formula  space group  case  method  remark  result
NaNiF₄  Cmc2₁, No. 36  transition: Néel  r2SCAN+U fit to orders  -  mean-field Néel temperature by the fit to orders 279 K; Curie-Weiss temperature by the fit to orders -63 K; magnon bandwidth by the fit to orders 190 meV; magnon speed by the fit to orders 52.3 km/s
Sr₂EuBiO₆  R3̄, No. 148  -  DFT-PBEsol  -  energy to lift an f electron into the empty bands, in the Hubbard-I limit 6.3 eV
Cs₂CaVF₆  Fm3̄m, No. 225  -  r2SCAN+U  -  volume 16.9 Å³/atom
Lu₃YN₄  P4/mmm, No. 123  -  DFT-r2SCAN  -  theoretical band gap 0.32 eV
UOI  P4/nmm, No. 129  -  r2SCAN+D4  -  net moment 0.00 μB/atom
Na₃Cr₄O₈  C2/m, No. 12  -  DFT-r2SCAN  the magnetic order is undecided  net moment 0.73 μB/atom
Cr2V3Se6  P312  -  DFT-HSE06  -  theoretical least direct gap 0.90 eV
TlVF₃  Pm3̄m, No. 221  -  r2SCAN+U  -  net moment 0.00 μB/atom
K₂HfO₃  Cmcm, No. 63  -  DFT-r2SCAN  -  energy of formation -2.72 eV/atom
YOsGa  Pnma, No. 62  -  DFT-r2SCAN  -  theoretical band gap 0.00 eV
Fe₃Co₄Si  Im3̄m, No. 229  double counting: fixed, kelvin: 1200  PBEsol+DMFT at 1200 K with a fixed double counting, paramagnetic  -  paramagnet's gap by DMFT 0.0 eV; paramagnet's largest lasting local moment along one axis by DMFT 2.3 μB; largest instantaneous local moment along one axis by DMFT 2.60 μB
Ti₂Ta₄Ni₂Si  I4/mcm, No. 140  -  DFT-r2SCAN  -  shear modulus 84.2 GPa; Young's modulus 222 GPa
V3BC  Cmcm  -  DFT-r2SCAN  -  net moment 0.03 μB/atom
Cs₃Sb₇  P2₁/m, No. 11  -  DFT-r2SCAN  -  theoretical band gap 0.99 eV
epsilon-GaSe  -  -  an optimally tuned hybrid (PBE-based)  -  tuned share of exact exchange at short range 31.2 %; spread of the Wannier function that it's tuned on 2.66 Å²
Li₃V₂O₅  C2/c, No. 15  -  r2SCAN+U  -  energy of formation -2.45 eV/atom